Calculated properties

r²SCAN on PBEsol geometries gives a random distribution of Mo on the Ta sublattice of tantalum (Ta) (space group Im-3m, cubic) (3.0 per 100 lattice sites) a rough share of the projected density of states at the Fermi level (on Ta) of 98 % and a rough share of the projected density of states at the Fermi level (on Mo) of 2 %.
r²SCAN on PBEsol geometries gives randomly placed Cl atoms on Ni sites in Ni2Al3 (space group P-3m1) (6.0 per 100 lattice sites, or 15% of the Ni sites) (remark: the lattice partly rebuilt itself on relaxing) a rough share of the projected density of states at the Fermi level (on Al) of 19 %, a rough share of the projected density of states at the Fermi level (on Ni) of 79 % and a rough share of the projected density of states at the Fermi level (on Cl) of 3 %.
r²SCAN on PBEsol geometries gives randomly placed Zr atoms on Cu sites in Cu (space group Fm-3m) (5.8 per 100 lattice sites) a rough share of the projected density of states at the Fermi level (on Cu) of 84 % and a rough share of the projected density of states at the Fermi level (on Zr) of 16 %.